Computed values

Sr2Bi2O5 (Pnma) by optB86b-vdW => formation energy per atom -2.1 eV/atom